| crystal | space group | method | remark | result |
|---|---|---|---|---|
| MgCd<sub>3</sub>O<sub>4</sub> | P-43m, cubic | DFT-r2SCAN | - | ion-clamped dielectric constant 4.85; lattice contribution to the static dielectric constant 4.56; optical index n 2.20; optical anisotropy Δn 0.000; sub-bandgap reflectance 0.141; electronic contribution to the polarizability 16.2 Å³ per formula unit |
| alpha-barium pentafluoroaluminate | - | DFT-r2SCAN | - | ion-clamped dielectric constant 2.21; lattice contribution to the static dielectric constant 6.10; optical index n 1.49; optical anisotropy Δn 0.015; sub-bandgap reflectance 0.038; electronic contribution to the polarizability 6.45 Å³ per formula unit |
| kyanite-type Al2GeO5 | P-1 | DFT-HSE06 | - | ion-clamped dielectric constant 3.10; optical index n 1.76; optical anisotropy Δn 0.011; sub-bandgap reflectance 0.076; electronic contribution to the polarizability 7.61 Å³ per formula unit |
| SnGeO<sub>4</sub> | I4<sub>1</sub>md, tetragonal | DFT-r2SCAN | - | ion-clamped dielectric constant 4.13; lattice contribution to the static dielectric constant 11.1; optical index n 2.03; optical anisotropy Δn 0.082; sub-bandgap reflectance 0.116; electronic contribution to the polarizability 7.84 Å³ per formula unit |
| SrBi<sub>2</sub>Te<sub>4</sub> | R-3m, rhombohedral | DFT-HSE06 | - | ion-clamped dielectric constant 13.3; optical index n 3.65; optical anisotropy Δn 0.703; sub-bandgap reflectance 0.325; electronic contribution to the polarizability 48.1 Å³ per formula unit |
| Na<sub>2</sub>Ni(SeO<sub>4</sub>)<sub>2</sub>·2H<sub>2</sub>O | P-1, triclinic | DFT-HSE06 | - | ion-clamped dielectric constant 2.67; optical index n 1.63; optical anisotropy Δn 0.056; sub-bandgap reflectance 0.058; electronic contribution to the polarizability 17.2 Å³ per formula unit |
| BaGd<sub>2</sub>NiO<sub>5</sub> | Immm, orthorhombic | DFT-HSE06 | - | ion-clamped dielectric constant 4.24; optical index n 2.06; optical anisotropy Δn 0.041; sub-bandgap reflectance 0.120; electronic contribution to the polarizability 15.7 Å³ per formula unit |
| Sc<sub>2</sub>WO<sub>6</sub> | P4<sub>2</sub>/mnm, tetragonal | DFT-r2SCAN | - | ion-clamped dielectric constant 5.07; lattice contribution to the static dielectric constant 29.1; optical index n 2.25; optical anisotropy Δn 0.098; sub-bandgap reflectance 0.148; electronic contribution to the polarizability 14.5 Å³ per formula unit |
| Y<sub>3</sub>Ag<sub>4</sub>AsS<sub>8</sub> | R-3m, rhombohedral | DFT-HSE06 | - | ion-clamped dielectric constant 8.83; optical index n 2.97; optical anisotropy Δn 0.270; sub-bandgap reflectance 0.246; electronic contribution to the polarizability 57.7 Å³ per formula unit |
| Ti<sub>2</sub>Fe<sub>3</sub>As<sub>2</sub> | R3m, rhombohedral | DFT-HSE06 | - | ion-clamped dielectric constant 21.6; optical index n 4.64; optical anisotropy Δn 0.146; sub-bandgap reflectance 0.417; electronic contribution to the polarizability 18.7 Å³ per formula unit |
| Ca5FeO6 | C2/m | DFT-HSE06 | - | ion-clamped dielectric constant 3.55; optical index n 1.88; optical anisotropy Δn 0.006; sub-bandgap reflectance 0.094; electronic contribution to the polarizability 17.3 Å³ per formula unit |
| Pb<sub>2</sub>O<sub>3</sub> (lead sesquioxide) | Cmcm, orthorhombic | r2SCAN and r2SCAN+rVV10 | - | ion-clamped dielectric constant 6.71; lattice contribution to the static dielectric constant 24.3; optical index n 2.59; optical anisotropy Δn 0.136; sub-bandgap reflectance 0.196; electronic contribution to the polarizability 11.8 Å³ per formula unit |
| Na<sub>2</sub>Te<sub>2</sub>O<sub>5</sub> (sodium ditellurite) | C2/c, monoclinic | DFT-HSE06 | - | ion-clamped dielectric constant 3.44; optical index n 1.86; optical anisotropy Δn 0.253; sub-bandgap reflectance 0.090; electronic contribution to the polarizability 14.7 Å³ per formula unit |
| Ba<sub>3</sub>ZnO<sub>4</sub> | R-3c, rhombohedral | DFT-HSE06 | - | ion-clamped dielectric constant 3.73; optical index n 1.93; optical anisotropy Δn 0.036; sub-bandgap reflectance 0.101; electronic contribution to the polarizability 17.0 Å³ per formula unit |
| ZnInAlTe2Se2 | P1 | r2SCAN and r2SCAN+rVV10 | - | ion-clamped dielectric constant 7.31; lattice contribution to the static dielectric constant 2.90; optical index n 2.70; optical anisotropy Δn 0.070; sub-bandgap reflectance 0.212; electronic contribution to the polarizability 32.3 Å³ per formula unit |
| Rb<sub>2</sub>Se<sub>2</sub>O<sub>7</sub> | C2/c, monoclinic | DFT-r2SCAN | - | ion-clamped dielectric constant 2.46; lattice contribution to the static dielectric constant 3.33; optical index n 1.57; optical anisotropy Δn 0.060; sub-bandgap reflectance 0.049; electronic contribution to the polarizability 15.7 Å³ per formula unit |
| Ag<sub>3</sub>Co(CN)<sub>6</sub> (silver hexacyanocobaltate) | P-31m, trigonal | DFT-r2SCAN | - | ion-clamped dielectric constant 3.25; lattice contribution to the static dielectric constant 0.92; optical index n 1.80; optical anisotropy Δn 0.138; sub-bandgap reflectance 0.082; electronic contribution to the polarizability 29.1 Å³ per formula unit |
| NiMnV4O12 | C2 | r2SCAN+U and HSE06 | - | ion-clamped dielectric constant 4.11; lattice contribution to the static dielectric constant 4.53; optical index n 2.03; optical anisotropy Δn 0.051; sub-bandgap reflectance 0.115; electronic contribution to the polarizability 29.6 Å³ per formula unit |
| CsH<sub>3</sub>PO<sub>3</sub>F | P2<sub>1</sub>/c, monoclinic | r2SCAN and r2SCAN+rVV10 | - | ion-clamped dielectric constant 2.33; lattice contribution to the static dielectric constant 3.03; optical index n 1.53; optical anisotropy Δn 0.042; sub-bandgap reflectance 0.043; electronic contribution to the polarizability 8.81 Å³ per formula unit |
| langasite-type La<sub>3</sub>Zn<sub>3</sub>SbSi<sub>2</sub>O<sub>14</sub> | - | DFT-r2SCAN | has imaginary modes | ion-clamped dielectric constant 3.58; optical index n 1.89; optical anisotropy Δn 0.009; sub-bandgap reflectance 0.095; electronic contribution to the polarizability 33.8 Å³ per formula unit; highest LO frequency of the IR-active modes 984 cm-1 |
| RbVO<sub>2</sub>(SO<sub>4</sub>)·3H<sub>2</sub>O | P2<sub>1</sub>, monoclinic | DFT-r2SCAN | - | ion-clamped dielectric constant 2.61; lattice contribution to the static dielectric constant 3.54; optical index n 1.62; optical anisotropy Δn 0.088; sub-bandgap reflectance 0.056; electronic contribution to the polarizability 16.3 Å³ per formula unit |
| Ti<sub>2</sub>VO<sub>5</sub> | C2/c, monoclinic | r2SCAN+U and PBEsol+U | - | ion-clamped dielectric constant 11.9; lattice contribution to the static dielectric constant 22.8; optical index n 3.44; optical anisotropy Δn 0.778; sub-bandgap reflectance 0.302; electronic contribution to the polarizability 16.0 Å³ per formula unit |
| CsIOF<sub>4</sub> | Pnma, orthorhombic | DFT-r2SCAN | - | ion-clamped dielectric constant 2.23; lattice contribution to the static dielectric constant 3.17; optical index n 1.49; optical anisotropy Δn 0.023; sub-bandgap reflectance 0.039; electronic contribution to the polarizability 10.0 Å³ per formula unit |
| YMgCuP<sub>2</sub> | P3m1, trigonal | DFT-HSE06 | - | ion-clamped dielectric constant 10.8; optical index n 3.28; optical anisotropy Δn 0.040; sub-bandgap reflectance 0.284; electronic contribution to the polarizability 17.3 Å³ per formula unit |
| SmZn<sub>3</sub>P<sub>3</sub> | P6<sub>3</sub>/mmc, hexagonal | DFT-r2SCAN | has imaginary modes | ion-clamped dielectric constant 12.4; optical index n 3.53; optical anisotropy Δn 0.050; sub-bandgap reflectance 0.312; electronic contribution to the polarizability 26.1 Å³ per formula unit; highest LO frequency of the IR-active modes 359 cm-1 |
| Zn<sub>3</sub>BeTe<sub>4</sub> | P-43m, cubic | r2SCAN and r2SCAN+rVV10 | - | ion-clamped dielectric constant 7.58; lattice contribution to the static dielectric constant 2.26; optical index n 2.75; optical anisotropy Δn 0.000; sub-bandgap reflectance 0.218; electronic contribution to the polarizability 34.9 Å³ per formula unit |
| Cs<sub>2</sub>TiF<sub>6</sub> (cesium hexafluorotitanate) | P-3m1, trigonal | DFT-HSE06 | - | ion-clamped dielectric constant 2.29; optical index n 1.51; optical anisotropy Δn 0.027; sub-bandgap reflectance 0.042; electronic contribution to the polarizability 11.9 Å³ per formula unit |
| TiV<sub>2</sub>O<sub>6</sub> | Cm, monoclinic | DFT-HSE06 | - | ion-clamped dielectric constant 5.50; optical index n 2.34; optical anisotropy Δn 0.340; sub-bandgap reflectance 0.162; electronic contribution to the polarizability 14.1 Å³ per formula unit |
| NaAgO | I4/mmm, tetragonal | DFT-HSE06 | - | ion-clamped dielectric constant 3.84; optical index n 1.96; optical anisotropy Δn 0.199; sub-bandgap reflectance 0.105; electronic contribution to the polarizability 5.93 Å³ per formula unit |
| AgScO2 | P63/mmc | DFT-HSE06 | - | ion-clamped dielectric constant 4.80; optical index n 2.19; optical anisotropy Δn 0.082; sub-bandgap reflectance 0.139; electronic contribution to the polarizability 7.35 Å³ per formula unit |
| MgNiF<sub>4</sub> | I4<sub>1</sub>md, tetragonal | DFT-HSE06 | - | ion-clamped dielectric constant 2.17; optical index n 1.47; optical anisotropy Δn 0.021; sub-bandgap reflectance 0.037; electronic contribution to the polarizability 4.42 Å³ per formula unit |
| Sr<sub>4</sub>Cu<sub>2</sub>O<sub>7</sub> | P2<sub>1</sub>/c, monoclinic | DFT-r2SCAN | - | ion-clamped dielectric constant 6.64; lattice contribution to the static dielectric constant 7.91; optical index n 2.58; optical anisotropy Δn 0.311; sub-bandgap reflectance 0.194; electronic contribution to the polarizability 28.0 Å³ per formula unit |